KBa4B3N6 (space group Im-3m) by DFT (r2SCAN) => magnetic moment 0.00 Bohr magnetons per atom
Pt<sub>7</sub>InSi<sub>2</sub> (space group I4/mmm), (116) surface by DFT (r2SCAN) => electron work function 5.19 eV